DFT results

realgar (tetraarsenic tetrasulfide), (10-2) facet
functional: r²SCAN+rVV10
surface energy: 0.19 J/m²

RhTa11N12(110) slab in C2, no. 5
functional: r2SCAN
surface energy: 2.65 J/m²

Ag2MgSiSe4(011) slab in Pc, no. 7
functional: r²SCAN+rVV10
surface energy: 0.38 J/m²

CuSnAsTe in R3m, (01-12) surface
functional: RPBE
surface energy: 0.28 J/m²

Hf6CoGa2(21-30) slab in P-62m, no. 189, NSP calculation
functional: r2SCAN
surface energy: 1.99 J/m²

Zr6ON(10-11) slab in R32, no. 155
functional: r2SCAN
surface energy: 1.98 J/m²

Mg16Sn8Ge8P31N(-111) slab in P1, no. 1
functional: r2SCAN
remark: may be polar
surface energy: 0.89 J/m²

K3BN2(110) slab in P2_1/c, no. 14
functional: r2SCAN
surface energy: 0.34 J/m²

A-site-ordered perovskite CaPd3V4O12(110) slab
functional: r2SCAN
surface energy: 0.95 J/m²

Pd3Ge2(130) slab in Cmcm, no. 63
functional: RPBE
surface energy: 0.68 J/m²

Cu2CdSiTe2S2 in Fmm2, (001) surface
functional: r2SCAN
surface energy: 0.33 J/m²

LaPO(11-1) slab in P2_1/m, no. 11
functional: r2SCAN
surface energy: 0.59 J/m²

Mo6Ni7 in R-3m, (02-21) surface
functional: r2SCAN
surface energy: 2.86 J/m²

Mg2Pt3B(110) slab in P4_332, no. 212
functional: r2SCAN
surface energy: 1.11 J/m²

La7LuAg8O16 in P-1, (-211) surface
functional: r2SCAN
surface energy: 0.58 J/m²

ThRu3Si2(21-31) slab in P6/mmm, no. 191
functional: r2SCAN
surface energy: 1.97 J/m²